DFT results

ordered GaTe₀.₂₅Se₀.₇₅ [Pm]
functional: MS-B86bl
remark: doubtful: it includes the strain energy of another functional's geometry
alloy formation enthalpy from the R3m parent compounds GaSe and GaTe: 13.46 meV/atom